TaMo$_{3}$ (Immm), -1% uniaxial strain along [001]
functional: PET-OMAD-S (machine-learned potential)
total energy per atom referenced to zero strain: 1.094 meV/atom
longitudinal stress in uniaxial tension (+) or compression (−): -2.168 GPa

Nb$_{4}$V$_{2}$Mo$_{3}$ (P-3m1), +1% biaxial strain in the (0001) plane
functional: SevenNet-l3i5 (machine-learned potential)
total energy per atom referenced to zero strain: 1.374 meV/atom
⟨σ$_{∥}$⟩ (tension positive): 1.352 GPa

SrB$_{6}$ (strontium boride) (Pm-3m), -2.25% uniaxial strain along [110]
functional: r2SCAN+D3(BJ)
total energy per atom referenced to zero strain: 4.177 meV/atom
longitudinal stress in uniaxial tension (+) or compression (−): -5.594 GPa

Ba$_{2}$Sr$_{4}$N$_{3}$H$_{3}$ (C2/m), +1.5% biaxial strain in the (010) plane
functional: PET-MAD-S 1.6 (machine-learned potential)
total energy per atom referenced to zero strain: 2.134 meV/atom
⟨σ$_{∥}$⟩ (tension positive): 1.079 GPa

WMo2Te6 (C2/m), +1.2% biaxial strain in the (001) plane
functional: rVV10
total energy per atom referenced to zero strain: 1.788 meV/atom
⟨σ$_{∥}$⟩ (tension positive): 0.892 GPa

wurtzite-derived beta-copper(I) gallium oxide, -2.4% uniaxial strain along [001], other dimensions held
functional: r2SCAN
total energy per atom referenced to zero strain: 4.772 meV/atom
longitudinal stress in uniaxial tension (+) or compression (−): -5.213 GPa

Sc$_{3}$S (Cmcm), -1.5% uniaxial strain along [010]
functional: MACE-MPA-0 (machine-learned potential)
total energy per atom referenced to zero strain: 0.847 meV/atom
longitudinal stress in uniaxial tension (+) or compression (−): -0.930 GPa

Fe$_{5}$Al$_{6}$ (Immm), +0.5% biaxial strain in the (010) plane
functional: PET-OMat-S (machine-learned potential)
total energy per atom referenced to zero strain: 0.373 meV/atom
⟨σ$_{∥}$⟩ (tension positive): 0.941 GPa

Ir3Fe3Cu2 (Cmmm), -3.6% biaxial strain in the (001) plane
functional: HSE06
remark: doubtful
total energy per atom referenced to zero strain: 40.74 meV/atom
⟨σ$_{∥}$⟩ (tension positive): -14.74 GPa

InVO4 (I41/a), +3% shear strain between [100] and [001]
functional: PET-OMAD-S (machine-learned potential)
total energy per atom referenced to zero strain: 0.839 meV/atom
shear stress: 0.850 GPa

MgHgS$_{2}$ (Cm), -1% biaxial strain in the (001) plane
functional: LDA
total energy per atom referenced to zero strain: 0.848 meV/atom
⟨σ$_{∥}$⟩ (tension positive): -0.582 GPa

pyrochlore bismuth iridate, -1.6% uniaxial strain along [111]
functional: PET-MAD-S 1.6 (machine-learned potential)
total energy per atom referenced to zero strain: 2.360 meV/atom
longitudinal stress in uniaxial tension (+) or compression (−): -3.833 GPa

NiRu7 (P-6m2), -1.5% biaxial strain in the (10-10) plane, other dimensions held
functional: PET-OMAD-S (machine-learned potential)
total energy per atom referenced to zero strain: 14.09 meV/atom
⟨σ$_{∥}$⟩ (tension positive): -12.02 GPa

Cs2RbKCd4P4 (C2/m), +1% biaxial strain in the (010) plane
functional: PET-OMat-S (machine-learned potential)
total energy per atom referenced to zero strain: 1.102 meV/atom
⟨σ$_{∥}$⟩ (tension positive): 0.521 GPa

Cd$_{2}$Zn$_{4}$STe$_{2}$Se$_{3}$ (Cm), -3% biaxial strain in the (001) plane
functional: PET-MAD-S 1.6 (machine-learned potential)
total energy per atom referenced to zero strain: 15.73 meV/atom
⟨σ$_{∥}$⟩ (tension positive): -3.309 GPa

HgZn$_{4}$S$_{2}$Te$_{3}$ (Cm), -2.25% biaxial strain in the (001) plane, other dimensions held
functional: CHGNet 0.3.0+D3(BJ) (machine-learned potential)
total energy per atom referenced to zero strain: 7.178 meV/atom
⟨σ$_{∥}$⟩ (tension positive): -2.140 GPa

demicheleite-(Br) (bismuth sulfide bromide) (Pnma), +1.2% biaxial strain in the (010) plane
functional: rev-vdW-DF2
total energy per atom referenced to zero strain: 0.774 meV/atom
⟨σ$_{∥}$⟩ (tension positive): 0.444 GPa

Ta$_{5}$Cr$_{4}$ (I4/mmm), -3% biaxial strain in the (110) plane
functional: r2SCAN
remark: doubtful
total energy per atom referenced to zero strain: 28.66 meV/atom

W$_{2}$CoAl$_{3}$ (R-3m), +1.5% biaxial strain in the (0001) plane
functional: PET-OMAD-S (machine-learned potential)
total energy per atom referenced to zero strain: 7.332 meV/atom
⟨σ$_{∥}$⟩ (tension positive): 5.862 GPa

Hg6S4SeTe (P3m1), -1% uniaxial strain along [11-20]
functional: PBEsol
total energy per atom referenced to zero strain: 0.274 meV/atom
longitudinal stress in uniaxial tension (+) or compression (−): -0.353 GPa

Mg$_{2}$Cd$_{3}$S$_{3}$Se$_{2}$ (Imm2), -0.5% uniaxial strain along [001]
functional: MACE-MPA-0 (machine-learned potential)
total energy per atom referenced to zero strain: 0.047 meV/atom
longitudinal stress in uniaxial tension (+) or compression (−): -0.113 GPa

Cd$_{3}$MgS$_{2}$Se$_{2}$ (Cmmm), +0.5% uniaxial strain along [010]
functional: PBEsol
total energy per atom referenced to zero strain: 0.134 meV/atom
longitudinal stress in uniaxial tension (+) or compression (−): 0.526 GPa

MnCu$_{4}$S$_{5}$ (I-4), -1% biaxial strain in the (001) plane
functional: MACE-MPA-0 (machine-learned potential)
total energy per atom referenced to zero strain: 0.573 meV/atom
⟨σ$_{∥}$⟩ (tension positive): -0.509 GPa

BaCu$_{2}$O$_{2}$ (I4$_{1}$/amd), +3% uniaxial strain along [001], other dimensions held
functional: PBEsol
total energy per atom referenced to zero strain: 5.539 meV/atom
longitudinal stress in uniaxial tension (+) or compression (−): 4.202 GPa